DFT results

We ran r2SCAN+rVV10 on Mg$_2$Si (magnesium silicide) [#225] (-3% uniaxial strain along [001]) and found that its total energy per atom referenced to zero strain is 7.478 meV atom⁻¹ and its uniaxial stress (+ tensile, − compressive) is -3.811 GPa.

When ordered AlP$_{0.5}$Sb$_{0.5}$ [#115] (-1.2% uniaxial strain along [110]) is calculated with GGA-PBEsol, the total energy per atom referenced to zero strain is 0.735 meV atom⁻¹ and the uniaxial stress (+ tensile, − compressive) is -0.769 GPa.

We ran non-SCC DFTB (tight binding) on alpha-quartz silica [#152] (+1% biaxial strain in the (0001) plane) and found that its total energy per atom referenced to zero strain is 0.586 meV atom⁻¹ and its average in-plane stress (tensile positive) is 0.739 GPa.

We ran r²SCAN on CsO (cesium peroxide) [#71] (-1.2% biaxial strain in the (001) plane) and found that its total energy per atom referenced to zero strain is 1.551 meV atom⁻¹ and its average in-plane stress (tensile positive) is -0.643 GPa.

We ran Stillinger-Weber (force field) on cubic zinc selenide (-0.75% biaxial strain in the (001) plane) and found that its total energy per atom referenced to zero strain is 0.726 meV atom⁻¹ and its average in-plane stress (tensile positive) is -0.681 GPa.

When rock-salt MgS [Fm-3m] (-3% uniaxial strain along [110]) is calculated with GGA-PBE, the total energy per atom referenced to zero strain is 6.905 meV atom⁻¹ and the uniaxial stress (+ tensile, − compressive) is -4.202 GPa.

We ran PET-MAD-S 1.6 (machine-learned potential) on Ba2 Cl1 Cu1 O2 [#166] (+0.5% uniaxial strain along [0001]) and found that its total energy per atom referenced to zero strain is 0.090 meV atom⁻¹ and its uniaxial stress (+ tensile, − compressive) is 0.228 GPa.

When ordered AlP$_{0.5}$As$_{0.5}$ [#115] (+4.5% biaxial strain in the (001) plane, other dimensions held) is calculated with GFN1-xTB (tight binding), the total energy per atom referenced to zero strain is 36.12 meV atom⁻¹ and the average in-plane stress (tensile positive) is 5.351 GPa.